Task: estimate the r2SCAN result for a mercury substitutional on copper in tetragonal Cs5CuO2Te (P4/mmm) (on 1 of 4 sublattice sites).
Answer: ΔE_sub 1.41 eV